DFT (PBEsol) predicts that a Ga substitutional on Ge (GaGe) (5-fold site) in CaZn4Ge3 in P4/mmm (substitution level 1/12) has an energy of substitution of -0.23 eV. HISS predicts that RbLi2BiCl6 (11-20) in R-3 (slab thickness = 9.9 Å) (remark: doubtful: the cell's symmetry or starting geometry may have kept it from a lower structure) has an E_vac − E_CBM of 3.39 eV. vdW-DF-C09 gives Ni3In (100) in I4/mmm (slab thickness = 3.8 Å) a net magnetic moment μ of 0.27 μB per atom. DFT (PBEsol) predicts that a Sc substitutional on Zr (ScZr) in ZrTa3C4 in Pmmm (substitution level 1/4) has an energy of substitution of -0.08 eV. DFT (r2SCAN) predicts that HfWO5 in Pm has a lattice constant a of 6.405 angstrom, a b of 3.775 angstrom and a cell length c of 7.417 angstrom. DFT (r2SCAN) predicts that a neutral O interstitial in Hf2Rh6C in Fm-3m (36-atom cell) has a maximum host-atom displacement of 0.179 angstrom. PET-MAD-S 1.6 (machine-learned potential) gives ullmannite-type IrBiTe a volume per atom of 23.7 A^3/atom. DFT (r2SCAN) predicts that S substituting for Se (next to 3 Mg and 3 Pb) in MgPbSe2 in C2/m (1 in 16) has a lattice constant a of 13.60 angstrom, a b of 4.102 angstrom, a cell length c of 7.312 angstrom, an average bond length at the dopant site (6 nearest neighbors) of 2.818 angstrom and a volume change per atom of -0.202 %. DFT (r2SCAN) gives Ag2In5Sn (010) in Cm (slab thickness = 4.8 Å) (remark: doubtful: it includes the strain energy of another functional's geometry) an E_surf of 0.46 J/m2. r2SCAN+rVV10 gives the neutral Sn self-interstitial (Sn(i)) in Sn2Pt2S3Se5 in P3m1 (cell size N_atoms = 48) a maximum host-atom displacement of 0.470 angstrom. hybrid DFT (HSE06) gives Pd2CuSn in P4/mmm a DOS within ~0.4 eV of EF of 0.391 states/eV per atom. HISS predicts that a slab cut parallel to the (10-11) plane of Ta5Nb2Ni6 (ca. 8 Å thick, in the ordered crystal's own setting, outermost Nb sites occupied by V) has a DOS within ~0.2 eV of EF of 0.661 states/eV per atom. HISS gives Cd5S3Se2 (010) in Imm2 (slab thickness = 10.5 Å) an ionisation energy of 6.71 eV. hybrid DFT (HSE06) gives Ga substituting for Sb in NbSiSb in P4/nmm (1 in 8) a DOS within ~0.4 eV of EF of 0.203 states/eV per atom. r2SCAN+D3(BJ) predicts that CaMgPt2Al (100) in I-4m2 (slab thickness = 6.1 Å) (remark: doubtful: it includes the strain energy of another functional's geometry) has an E_surf of 1.38 J/m2. DFT (r2SCAN) predicts that a Hf substitutional on La (HfLa) in MgLa2Zn in P4/mmm (substitution level 1/16) has a DOS within ~0.4 eV of EF of 0.887 states/eV per atom.